{"compound": "trigonal W2NbS4Te2", "space_group": "P3m1", "method": "rev-vdW-DF2", "density of states within about 0.2 eV of the Fermi level [states/eV per atom]": 0.387}